r2SCAN, with PBEsol+U's ε∞ predicts that Cd3MnTe4 [Pmm2] has a highest optical phonon frequency for q → 0 including the nonanalytic term of 191 cm-1 and a Δn(0) of 0.0288.
DFT-r2SCAN gives HgMoO4 [C2/c] a G of 34 GPa and a modulus of elasticity in tension of 88 GPa.
r2SCAN+rVV10 predicts that Bi3W2SbO12 [P1] has a heat of formation of -1.9 eV atom⁻¹.
PBE0 gives Pb2ZrTiO6 [P4mm] (remark: without LO-TO splitting) a highest-frequency Γ mode without LO–TO splitting of 788 cm-1.
r2SCAN+rVV10 gives CdVO3Cl [Pnma] (remark: or more) a maximum directional electron effective mass of 50 m_e.
DFT-r2SCAN predicts that MgNbN2 [R-3m] has a magnetization M of 0.0 μB per atom.
Boltzmann equation in r2SCAN predicts that alpha-CsSb has a mean relative spectral width of the phonon modes at room temperature from Boltzmann transport theory at the r²SCAN level of 4.56 %.
DFT-r2SCAN predicts that Ba3Nb6Si4O26 [P-62m] has a heat of formation of -3.1 eV atom⁻¹.
r2SCAN+rVV10 predicts that Janus SnSeS [P3m1] has a heat of formation of -0.5 eV atom⁻¹.
r2SCAN+U gives BaCu3O4 [Cmmm] a MFP above which phonons contribute half of κL at room temperature from the Boltzmann transport equation with r²SCAN+U of 9.0 nm, a relative weight of four-phonon processes in the scattering of heat-conducting phonons at room temperature (r2SCAN+U Boltzmann transport) of 8.5 % and a normalised phonon thermal conductivity κph/κph,bulk at grain size d = 50 nm and T = 300 K (r2SCAN+U) of 71 %.
perturbation theory (r2SCAN) predicts that Zn2SnGeP4 [I-4] has a high-frequency dielectric constant ε∞ used in the AMSET calculation of 10.6.
PBEsol, harmonic predicts that Rb2In2As2O [C2/m] (element: In) has a PBEsol rms displacement of In along one axis at 298 K of 0.109 Å.